First-principles data

Formula, Space group, Case, Theory, Remark, Result
Al3Sc, Pm-3m, "Al migration by the vacancy mechanism, self-diffusion, rich limits set by the pure elements or spontaneous vacancies, ignoring other compounds", RPBE on r2SCAN geometries, the same calculation in r2SCAN missed its lab check; diffusion in real samples may be far faster, "activation energy of diffusion with equilibrium vacancies, Al-rich 2.26 eV; activation energy of diffusion with equilibrium vacancies, Sc-rich 1.67 eV"
Ta, "Im-3m, #229", "vacancy-mediated migration of Mo, substituting for Ta, as a complex with a vacant Ta site", DFT-r2SCAN, this method missed its lab check on differences between solutes, diffusion activation energy at the equilibrium vacancy concentration 4.40 eV; E_a for diffusion at constant c_v 1.23 eV
HfC, "Fm-3m, #225", "vacancy-mediated migration of Cu, at a Hf lattice site with a paired Hf vacancy, rich limits bounded by the pure elements or by spontaneously forming vacancies, no competing compounds included", RPBE on r2SCAN geometries, the same calculation in r2SCAN missed its lab check; a lower path may be missing; diffusion in real samples may be far faster, "activation energy of diffusion with equilibrium vacancies, Hf-rich 9.36 eV; activation energy of diffusion with equilibrium vacancies, C-rich 8.24 eV"
Re, "P6_3/mmc, #194", "vacancy-mediated migration of Cu, substituting for Re, as a complex with a vacant Re site", optB86b-vdW on r2SCAN geometries, the same calculation in r2SCAN missed its lab check on differences between solutes, diffusion activation energy at the equilibrium vacancy concentration 4.96 eV; E_a for diffusion at constant c_v 1.63 eV
ZrN, "Fm-3m, #225", "vacancy-mediated migration of Mn, at a N lattice site with a paired N vacancy, rich limits bounded by the pure elements or by spontaneously forming vacancies, no competing compounds included", PBEsol on r2SCAN geometries, the same calculation in r2SCAN missed its lab check; diffusion in real samples may be far faster, "activation energy of diffusion with equilibrium vacancies, Zr-rich 2.37 eV; activation energy of diffusion with equilibrium vacancies, N-rich 5.34 eV"
TiN, "Fm-3m, #225", "vacancy-mediated migration of Si, at a Ti lattice site with a paired Ti vacancy, rich limits bounded by the pure elements or by spontaneously forming vacancies, no competing compounds included", RPBE on r2SCAN geometries, the same calculation in r2SCAN missed its lab check; diffusion in real samples may be far faster, "activation energy of diffusion with equilibrium vacancies, Ti-rich 4.76 eV; activation energy of diffusion with equilibrium vacancies, N-rich 2.99 eV"
TaN, "P-6m2, #187", "vacancy-mediated migration of W, at a Ta lattice site with a paired Ta vacancy, rich limits bounded by the pure elements or by spontaneously forming vacancies, no competing compounds included", PBEsol on r2SCAN geometries, the same calculation in r2SCAN missed its lab check; diffusion in real samples may be far faster, "activation energy of diffusion with equilibrium vacancies, Ta-rich 7.34 eV; activation energy of diffusion with equilibrium vacancies, N-rich 4.67 eV"
TiSi2, "Fddd, #70", "vacancy-mediated migration of La, substitutional on the Si site, paired with a Si vacancy, a < b < c setting, chemical potentials limited by the elemental phases or spontaneous vacancy formation, competing compounds neglected", PBEsol on r2SCAN geometries, the same calculation in r2SCAN missed its lab check; may not be converged with the cell's size; diffusion in real samples may be far faster, "activation energy of diffusion with equilibrium vacancies, Ti-rich 2.16 eV; activation energy of diffusion with equilibrium vacancies, Si-rich 3.17 eV"
AlNi, "Pm-3m, #221", "vacancy-mediated migration of Mg, at a Ni lattice site with a paired Ni vacancy, rich limits bounded by the pure elements or by spontaneously forming vacancies, no competing compounds included", PBEsol on r2SCAN geometries, the same calculation in r2SCAN missed its lab check; an upper bound; diffusion in real samples may be far faster, "activation energy of diffusion with equilibrium vacancies, Ni-rich 3.71 eV; activation energy of diffusion with equilibrium vacancies, Al-rich 2.60 eV"
Ti2N, "P4_2/mnm, #136", "vacancy-mediated migration of W, at a Ti lattice site with a paired Ti vacancy, rich limits bounded by the pure elements or by spontaneously forming vacancies, no competing compounds included", PBEsol on r2SCAN geometries, the same calculation in r2SCAN missed its lab check; diffusion in real samples may be far faster, "activation energy of diffusion with equilibrium vacancies, Ti-rich 7.42 eV; activation energy of diffusion with equilibrium vacancies, N-rich 5.21 eV"
TiC, "Fm-3m, #225", "vacancy-mediated migration of Cu, at a C lattice site with a paired C vacancy, rich limits bounded by the pure elements or by spontaneously forming vacancies, no competing compounds included", DFT-r2SCAN, this method missed its lab check; diffusion in real samples may be far faster, "activation energy of diffusion with equilibrium vacancies, Ti-rich 2.61 eV; activation energy of diffusion with equilibrium vacancies, C-rich 3.41 eV"
Ta2N, "P-31m, #162", "vacancy-mediated migration of Ti, at a Ta lattice site with a paired Ta vacancy, rich limits bounded by the pure elements or by spontaneously forming vacancies, no competing compounds included", RPBE on r2SCAN geometries, the same calculation in r2SCAN missed its lab check; diffusion in real samples may be far faster, "activation energy of diffusion with equilibrium vacancies, Ta-rich 5.62 eV; activation energy of diffusion with equilibrium vacancies, N-rich 4.45 eV"
TaC, "Fm-3m, #225", "vacancy-mediated migration of Co, at a C lattice site with a paired C vacancy, rich limits bounded by the pure elements or by spontaneously forming vacancies, no competing compounds included", DFT-r2SCAN, this method missed its lab check; diffusion in real samples may be far faster, "activation energy of diffusion with equilibrium vacancies, Ta-rich 2.51 eV; activation energy of diffusion with equilibrium vacancies, C-rich 3.14 eV"
Al2Cu, "I4/mcm, #140", "vacancy-mediated migration of Pd, at an Al lattice site with a paired Al vacancy, rich limits bounded by the pure elements or by spontaneously forming vacancies, no competing compounds included", DFT-r2SCAN, this method missed its lab check; diffusion in real samples may be far faster, "activation energy of diffusion with equilibrium vacancies, Cu-rich 1.79 eV; activation energy of diffusion with equilibrium vacancies, Al-rich 2.03 eV"
Zr, "P6_3/mmc, #194", "vacancy-mediated migration of Ta, substituting for Zr, as a complex with a vacant Zr site", DFT-r2SCAN, this method missed its lab check on differences between solutes, diffusion activation energy at the equilibrium vacancy concentration 3.21 eV; E_a for diffusion at constant c_v 0.92 eV
TiB2, "P6/mmm, #191", "vacancy-mediated migration of Co, at a Ti lattice site with a paired Ti vacancy, rich limits bounded by the pure elements or by spontaneously forming vacancies, no competing compounds included", RPBE on r2SCAN geometries, the same calculation in r2SCAN missed its lab check; may not be converged with the cell's size; diffusion in real samples may be far faster, "activation energy of diffusion with equilibrium vacancies, Ti-rich 9.56 eV; activation energy of diffusion with equilibrium vacancies, B-rich 6.46 eV"